r2SCAN predicts that CoCu2SiSe4 (No. 121) (remark: not the ground state) has a density of 5.300 g/cm³, a mean distance to the nearest neighbour of 2.348 Å, a lattice constant a of 5.495 Å, a lattice constant c of 11.00 Å and a mean distance from the Co site to its 4 nearest neighbours of 2.429 Å. When CoCu2SiSe4 (orthorhombic, Pmn21) is measured, the density is 5.32 g/cm³ (calculated from X-ray cell).